First-principles data

At the PBEsol level, černýite (SnCdCu2S4) shows a calculated widest gap near the Fermi level of 0.362 eV and a calculated gap between filled and empty levels of 0.000 eV. Measurements on it find a band gap of 1.29 eV (stannite, direct).

At the r²SCAN+rVV10 level, Li substituting for Zn in K4ZnAsP (R3m) (1 in 4) shows a calculated widest gap near the Fermi level of 1.070 eV and a calculated gap between filled and empty levels of 0.000 eV.

At the PBE level, GaScO3 (#12) shows a calculated widest gap near the Fermi level of 3.585 eV and a calculated gap between filled and empty levels of 3.585 eV.

According to PBEsol, a N-for-O substitution (next to 2 Ge and 1 Si) in ordered Ge0.5Si0.5O2 (#113) (6.25% N doping) has a calculated widest gap near the Fermi level of 2.288 eV and a calculated gap between filled and empty levels of 0.333 eV.

At the PBE level, a Si-for-Ga substitution (site 4 of 4) in ordered Ga0.5Al0.5P0.375As0.625 (#6) (substituted fraction x = 1/8) shows a calculated widest gap near the Fermi level of 0.732 eV and a calculated gap between filled and empty levels of 0.000 eV.

At the HSE06 level, TaK3O8 (#121) shows a calculated widest gap near the Fermi level of 5.423 eV and a calculated gap between filled and empty levels of 5.423 eV.

According to PBE+D4, a neutral Sb-on-Al antisite in AlSb (F-43m) (32-atom cell) has a calculated widest gap near the Fermi level of 0.323 eV and a calculated gap between filled and empty levels of 0.323 eV. Measurements on undoped AlSb (zincblende, F-43m) find a band gap of 1.58 eV (300 K).

According to WC, CuAlGe2P4 (I-4) has a calculated widest gap near the Fermi level of 0.721 eV and a calculated gap between filled and empty levels of 0.721 eV.

At the B3LYP level, neutral O in an interstitial position in MgH2 (#74) (periodic cell with 72 atoms) shows a calculated widest gap near the Fermi level of 4.697 eV and a calculated gap between filled and empty levels of 4.697 eV.

According to r²SCAN+D3(BJ), a Pb-for-Na substitution (9-fold site) in hexagonal Na3Sb (substituted fraction x = 1/18) has a calculated widest gap near the Fermi level of 0.963 eV and a calculated gap between filled and empty levels of 0.000 eV. Experimentally, Na3Sb (hexagonal, P63/mmc) has a band gap of 1.1 eV (n-type photocathode).

According to PBEsol, a Cd-for-Ga substitution in GaCu2ScO4 (#164) (substituted fraction x = 1/4) has a calculated widest gap near the Fermi level of 1.311 eV and a calculated gap between filled and empty levels of 0.000 eV.

According to HSE06@PBE, Na3SbO4 (P2/c) has a calculated widest gap near the Fermi level of 4.161 eV and a calculated gap between filled and empty levels of 4.161 eV.